compound & space group & method & result \\
\hline
LaTiSbO6 & P312 & DFT (r2SCAN) & in-plane (ab) electron effective mass 0.90 mₑ; effective mass of electrons along the crystallographic c axis 3.4 mₑ \\
K2NbOF5 & I4 & DFT (r2SCAN) & in-plane (ab) electron effective mass 28 mₑ \\
RbCu2AuS2 & C2/m & r²SCAN+rVV10 & conduction-band effective mass at 12° from the a axis 0.33 mₑ; electron effective mass along the b axis 0.39 mₑ; electron mass 12° off the ab-plane normal 1.0 mₑ \\
V3O5F & Amm2 & r²SCAN+U & electron effective mass along the b axis 0.92 mₑ; m$_e$*[100] 7.5 mₑ; effective mass of electrons along the crystallographic c axis 7.6 mₑ \\
C8H6ClNO & P21/c & r²SCAN+rVV10 & electron effective mass at 19° from the c axis 1.2 mₑ; electron effective mass along the b axis 7.8 mₑ; electron effective mass at 19° from the normal to the bc plane 9.1 mₑ \\
AcPaS4 & P4/mmm & r²SCAN+rVV10 & in-plane (ab) electron effective mass 2.2 mₑ; effective mass of electrons along the crystallographic c axis 2.5 mₑ \\
Sc6PuO12 & R-3 & DFT (r2SCAN) & in-plane (ab) electron effective mass 42 mₑ; effective mass of electrons along the crystallographic c axis 29 mₑ \\
Ba1 S5 Y2 Zn1 & I4/mcm & DFT (r2SCAN) & in-plane (ab) electron effective mass 0.41 mₑ; effective mass of electrons along the crystallographic c axis 1.4 mₑ \\
O6 P2 Pt1 & Pmna & DFT (r2SCAN) & m$_e$*[100] 2.3 mₑ; electron effective mass along the b axis 5.5 mₑ; effective mass of electrons along the crystallographic c axis 21 mₑ \\
manganese chloride (MnCl$_2$) & P-3m1 & r²SCAN+U+rVV10 & in-plane (ab) electron effective mass 1.2 mₑ \\
Cl7 Cs1 Tl2 Zn2 & R32 & r²SCAN+rVV10 & in-plane (ab) electron effective mass 0.60 mₑ \\
Br4 Cu1 Fe1 & I-4 & r²SCAN+U+rVV10 & in-plane (ab) electron effective mass 11 mₑ \\
Bi2 Fr2 O5 & P1 & DFT (r2SCAN) & electron effective mass at 12° from the normal to the bc plane 1.5 mₑ; electron effective mass at 7° from the c axis 4.1 mₑ; effective mass of electrons at an angle of 21° to [11−1] 5.7 mₑ \\
C$_{16}$H$_{26}$FeSe$_2$Si$_2$ & P-1 & r²SCAN+rVV10 & electron effective mass at 2° from the c axis 4.5 mₑ \\
Al2 Ba1 Te4 & I422 & r²SCAN+rVV10 & in-plane (ab) electron effective mass 0.34 mₑ; effective mass of electrons along the crystallographic c axis 0.30 mₑ \\
Cs1 O7 P2 Yb1 & P2$_1$/c & DFT (r2SCAN) & electron effective mass along the b axis 30 mₑ \\
Ba1 Rb2 Te4 U1 & P2/m & r²SCAN+rVV10 & electron effective mass along the b axis 2.1 mₑ; electron effective mass at 5° from the c axis 22 mₑ \\
FeCr2V3(PO4)6 & P1 & r²SCAN+U & electron effective mass at 8° from the c axis 6.1 mₑ; effective mass of electrons at an angle of 6° to [11−1] 22 mₑ; effective mass of electrons at an angle of 4° to [1−10] 32 mₑ \\
Cs1 Ni1 P1 S4 & I4/mcm & r²SCAN+rVV10 & in-plane (ab) electron effective mass 1.3 mₑ; effective mass of electrons along the crystallographic c axis 1.0 mₑ \\
F8 Hg2 V1 & C2/m & r²SCAN+U & conduction-band effective mass at 11° from the a axis 5.5 mₑ; electron mass 11° off the ab-plane normal 10 mₑ; electron effective mass along the b axis 17 mₑ \\
As2 Ca1 Cs2 Mg1 & P-4m2 & r²SCAN+rVV10 & in-plane (ab) electron effective mass 0.24 mₑ; effective mass of electrons along the crystallographic c axis 0.46 mₑ \\
ordered Sr$_{0.75}$Ca$_{0.25}$HBr & P4mm & r²SCAN+rVV10 & in-plane (ab) electron effective mass 0.45 mₑ; effective mass of electrons along the crystallographic c axis 0.91 mₑ \\
Ta4Ni5Sn5 & I-4 & DFT (r2SCAN) & in-plane (ab) electron effective mass 0.67 mₑ; effective mass of electrons along the crystallographic c axis 0.79 mₑ \\
Ba2 K3 O6 Tc1 & C2/m & DFT (r2SCAN) & electron effective mass along the b axis 7.8 mₑ; electron effective mass m* parallel to the reciprocal axis a* 11 mₑ; effective mass of electrons along the crystallographic c axis 34 mₑ \\